First-principles data

* α-cristobalite SiO2(101) slab bearing 4.9 single silanols (≡Si-OH) per square nanometer of surface, band of the O-H stretch of hydrogen-bonded OH bonded to Si (one mode per cell) at the reacting site after the step O-HfCl3* + iPrOH → O-HfCl2(OiPr)* + HCl (earlier: HfCl4 binds at O-H and loses Cl as HCl), in-plane cell area of 1.6 nm²: r2SCAN+rVV10 (remark: the product may have lower forms) bond length averaged over the stretching bonds 0.973 Å, Cartesian IFC between the bonded atoms in the bond direction 43.7 eV/Å², HB length (H...Cl) 2.20 Å